Simulation summary

Crystal	System	Functional	Remark	¹⁷O C_Q [MHz]
amorphous InGaZnO4 of low density (5.53 g/cm³)	O atom (bonded to 1 In and 2 Ga; 2.97 Å from the defect) at an O vacancy holding one H (charge +1; as H on metal; the missing O was bonded to 1 In and 2 Ga; nearest metals Ga at 1.7 Å, In at 2.2 Å, Ga at 2.5 Å, Zn at 3.0 Å and Ga at 3.5 Å)	LAK on r2SCAN geometries	such values missed their lab check; a learned potential made the glass	3.54